We ran r²SCAN on amorphous Fe$_{58}$Nb$_{16}$Si$_{16}$B$_{10}$ (remark: a learned potential made the glass) and found that its specific heat capacity in the harmonic approximation at 500 K is 0.449 J g⁻¹ K⁻¹ and its specific heat capacity in the harmonic approximation at 600 K is 0.456 J g⁻¹ K⁻¹.
We ran r²SCAN on amorphous Fe$_{69}$Nb$_{18}$B$_{13}$ (remark: a learned potential made the glass) and found that its specific heat capacity in the harmonic approximation at 100 K is 0.221 J g⁻¹ K⁻¹, its specific heat capacity in the harmonic approximation at 150 K is 0.302 J g⁻¹ K⁻¹, its specific heat capacity in the harmonic approximation at 200 K is 0.348 J g⁻¹ K⁻¹, its specific heat capacity in the harmonic approximation at 250 K is 0.376 J g⁻¹ K⁻¹, its specific heat capacity in the harmonic approximation at 300 K is 0.393 J g⁻¹ K⁻¹ and its specific heat capacity in the harmonic approximation at 400 K is 0.413 J g⁻¹ K⁻¹.